r2SCAN+U predicts that a (001)-oriented Cs2Ni(NO3)4 surface (P-1, triclinic) (O termination above O and CsN, from the bulk band edges) has an ionization potential of 6.42 eV.
HSE predicts that a (110)-oriented ErVO4 surface (I41/amd, tetragonal) (2 O termination above ErV, from the bulk band edges) (remark: 4f levels left out) has an ionization potential of 9.00 eV.
HSE gives a (110)-oriented Ag3CuIn4Te8 surface (P-4, tetragonal) (AgCuIn2Te4 termination above Te, from the bulk band edges) an ionization potential of 5.40 eV.
HSE predicts that a (111)-oriented RuGa2 surface (Fddd, orthorhombic) (Ga termination above Ga and Ru, from the bulk band edges) has an ionization potential of 4.06 eV.
HSE predicts that a (01-11)-oriented Ba3Hf2TiO9 surface (P-3m1, trigonal) (Ba3O3 termination above Hf2TiO6, from the bulk band edges) has an ionization potential of 4.33 eV.
HSE predicts that a (111)-oriented Bi4V2O11 surface (Cm, monoclinic) (half a layer of O termination above Bi and Bi, from the bulk band edges) has an ionization potential of 6.17 eV.
HSE predicts that the (010) surface of K2HgCl4·H2O (Pbam) (ending in KCl2 over K, from the bulk band edges) has an ionization potential of 6.68 eV.
HSE gives a (110)-oriented Ba2Sc2O5 surface (Pbam, orthorhombic) (O termination above BaSc, from the bulk band edges) an ionization potential of 5.08 eV.
HSE gives a (001)-oriented Ba5Se4S surface (Immm, orthorhombic) (half a layer of BaS termination above BaSe, from the bulk band edges) an ionization potential of 4.65 eV.
r²SCAN gives the (001) surface of KGdMo2O8 (P-1) (ending in K over O, from the bulk band edges) an ionization potential of 6.00 eV.
r²SCAN predicts that the (0001) surface of CaCrTeO6 (P-31c) (ending in half a plane of Ca over 3 O, from the bulk band edges) has an ionization potential of 4.60 eV.
r²SCAN gives the (10-11) surface of CaZn3(CO3)4 (R32) (ending in 2 O over Zn, from the bulk band edges) an ionization potential of 7.15 eV.